Simulation summary

formula, symmetry, theory, remark, result
full-Heusler Pd₂HfSn, -, DFT-r2SCAN, elastically unstable, elastic constant (C11) 157 GPa; elastic constant (C12) 167 GPa; elastic constant (C44) 72.4 GPa
Ag4 Ge1 Te3, "Cc, #9", r2SCAN+rVV10, -, elastic constant (C44) 15.0 GPa; elastic constant (C55) 9.5 GPa; elastic constant (C66) 15.1 GPa; elastic constant (C15) 4.7 GPa; elastic constant (C25) 3.4 GPa; elastic constant (C35) -0.7 GPa
Fe1 Sc2 Si2, "C2/m, #12", DFT-r2SCAN, -, elastic constant (C46) 1.9 GPa
In5 Ni2 Y4, "P2/m, #10", DFT-r2SCAN, -, elastic constant (C44) 40.7 GPa; elastic constant (C55) 30.2 GPa; elastic constant (C66) 47.8 GPa; elastic constant (C15) -5.3 GPa; elastic constant (C25) -0.2 GPa; elastic constant (C35) 3.5 GPa
Ca2GeS4, Ama2, DFT-r2SCAN, -, elastic constant (C11) 61.6 GPa; elastic constant (C12) 23.9 GPa; elastic constant (C13) 36.4 GPa; elastic constant (C22) 63.1 GPa; elastic constant (C23) 17.6 GPa; elastic constant (C33) 91.0 GPa
Ba2 Ge1 Ni1, "R3m, #160", r2SCAN+rVV10, -, elastic constant (C11) 44.5 GPa; elastic constant (C12) 21.2 GPa; elastic constant (C13) 2.9 GPa; elastic constant (C33) 28.6 GPa; elastic constant (C44) 1.2 GPa; elastic constant (C14) 0.7 GPa
ordered Mg₀.₈Cd₀.₂Se, "P3m1, #156", r2SCAN+rVV10, -, elastic constant (C11) 74.3 GPa; elastic constant (C12) 43.4 GPa; elastic constant (C13) 36.8 GPa; elastic constant (C33) 78.2 GPa; elastic constant (C44) 14.5 GPa; elastic constant (C14) 0.0 GPa
Sb2TeS2, C2/m, r2SCAN+rVV10, -, elastic constant (C46) 1.0 GPa
RhIr2, Immm, DFT-r2SCAN, -, elastic constant (C44) 252 GPa; elastic constant (C55) 168 GPa; elastic constant (C66) 254 GPa
Te3 Ti2, "C2/m, #12", DFT-r2SCAN, -, elastic constant (C46) -9.5 GPa
As1 O3 Sc1, "R3m, #160", DFT-r2SCAN, -, elastic constant (C11) 189 GPa; elastic constant (C12) 108 GPa; elastic constant (C13) 56.7 GPa; elastic constant (C33) 96.3 GPa; elastic constant (C44) 23.6 GPa; elastic constant (C14) 2.2 GPa
Ca2 Cu1 Rh2 Si3, "Amm2, #38", DFT-r2SCAN, -, elastic constant (C11) 220 GPa; elastic constant (C12) 70.9 GPa; elastic constant (C13) 69.7 GPa; elastic constant (C22) 180 GPa; elastic constant (C23) 70.0 GPa; elastic constant (C33) 199 GPa
InVO₄-I, -, DFT-r2SCAN, -, elastic constant (C11) 190 GPa; elastic constant (C12) 118 GPa; elastic constant (C13) 88.6 GPa; elastic constant (C22) 183 GPa; elastic constant (C23) 84.5 GPa; elastic constant (C33) 232 GPa
As4 Hf1 Pd4 Ti1 Zr1, "Pm, #6", DFT-r2SCAN, -, elastic constant (C11) 171 GPa; elastic constant (C12) 105 GPa; elastic constant (C13) 95.4 GPa; elastic constant (C22) 197 GPa; elastic constant (C23) 117 GPa; elastic constant (C33) 247 GPa
Al3 La1 O7 Sr1, "Cmm2, #35", DFT-r2SCAN, -, elastic constant (C44) 51.8 GPa; elastic constant (C55) 46.1 GPa; elastic constant (C66) 60.3 GPa
Cu1 Fe1 O5 P1, "Pnma, #62", r2SCAN+U, -, elastic constant (C44) 85.1 GPa; elastic constant (C55) 70.9 GPa; elastic constant (C66) 47.2 GPa
Ag1 Cu4 Sc1, "F-43m, #216", DFT-r2SCAN, -, elastic constant (C11) 195 GPa; elastic constant (C12) 100 GPa; elastic constant (C44) 54.4 GPa
In2SnTe4, P-42m, r2SCAN+rVV10, elastically unstable, elastic constant (C11) 27.6 GPa; elastic constant (C12) 29.2 GPa; elastic constant (C13) 15.8 GPa; elastic constant (C33) 23.5 GPa; elastic constant (C44) -29.2 GPa; elastic constant (C66) 12.6 GPa
Cr1 Ga2 Ni1 O6, "C2/c, #15", r2SCAN+U, -, elastic constant (C11) 292 GPa; elastic constant (C12) 116 GPa; elastic constant (C13) 126 GPa; elastic constant (C22) 261 GPa; elastic constant (C23) 136 GPa; elastic constant (C33) 330 GPa
Co1 Cu3 Ti8, "P4/mmm, #123", DFT-r2SCAN, -, elastic constant (C11) 226 GPa; elastic constant (C12) 74.1 GPa; elastic constant (C13) 112 GPa; elastic constant (C33) 173 GPa; elastic constant (C44) 87.3 GPa; elastic constant (C66) 51.9 GPa
Pd9 Sn2 Te1, "P4/mmm, #123", DFT-r2SCAN, -, elastic constant (C11) 206 GPa; elastic constant (C12) 133 GPa; elastic constant (C13) 130 GPa; elastic constant (C33) 207 GPa; elastic constant (C44) 46.1 GPa; elastic constant (C66) 58.7 GPa
As1 Li1 Sr1, "Pnma, #62", DFT-r2SCAN, -, elastic constant (C11) 81.0 GPa; elastic constant (C12) 19.2 GPa; elastic constant (C13) 27.7 GPa; elastic constant (C22) 96.9 GPa; elastic constant (C23) 34.4 GPa; elastic constant (C33) 47.6 GPa
C1 Ge6 Sc10, "P-31m, #162", DFT-r2SCAN, -, elastic constant (C11) 219 GPa; elastic constant (C12) 52.0 GPa; elastic constant (C13) 40.1 GPa; elastic constant (C33) 142 GPa; elastic constant (C44) 65.2 GPa; elastic constant (C15) 1.2 GPa
MnCoAs, Pnma, DFT-r2SCAN, -, elastic constant (C44) 74.4 GPa; elastic constant (C55) 67.0 GPa; elastic constant (C66) 63.6 GPa
CaBi2F12, P-1, r2SCAN+rVV10, -, elastic constant (C44) 11.9 GPa; elastic constant (C55) 16.1 GPa; elastic constant (C66) 7.1 GPa; elastic constant (C14) 3.8 GPa; elastic constant (C15) -1.8 GPa; elastic constant (C16) -0.9 GPa
Li2 O7 P2 Pd1, "Imma, #74", DFT-r2SCAN, -, elastic constant (C44) 27.5 GPa; elastic constant (C55) 33.3 GPa; elastic constant (C66) 13.7 GPa
Al1 Pd8 V2, "C2/m, #12", DFT-r2SCAN, -, elastic constant (C46) -0.7 GPa
Ta4BAs, P4/mcc, DFT-r2SCAN, -, elastic constant (C11) 403 GPa; elastic constant (C12) 135 GPa; elastic constant (C13) 165 GPa; elastic constant (C33) 345 GPa; elastic constant (C44) 118 GPa; elastic constant (C66) 148 GPa
Pd4 Sn12 Y1, "Im-3, #204", DFT-r2SCAN, -, elastic constant (C11) 112 GPa; elastic constant (C12) 63.5 GPa; elastic constant (C44) 9.0 GPa
Ni3 Sc1 Ti2, "P4/mmm, #123", DFT-r2SCAN, -, elastic constant (C11) 213 GPa; elastic constant (C12) 126 GPa; elastic constant (C13) 94.1 GPa; elastic constant (C33) 252 GPa; elastic constant (C44) 43.0 GPa; elastic constant (C66) 60.4 GPa
Ga1 S1 Se1, "P1, #1", r2SCAN+rVV10, -, elastic constant (C44) 28.2 GPa; elastic constant (C55) 19.2 GPa; elastic constant (C66) 15.1 GPa; elastic constant (C14) -6.1 GPa; elastic constant (C15) -4.8 GPa; elastic constant (C16) -2.2 GPa
HP-KB₃O₅, -, DFT-r2SCAN, -, elastic constant (C44) 52.8 GPa; elastic constant (C55) 62.6 GPa; elastic constant (C66) 86.5 GPa; elastic constant (C15) -57.2 GPa; elastic constant (C25) -22.9 GPa; elastic constant (C35) -37.1 GPa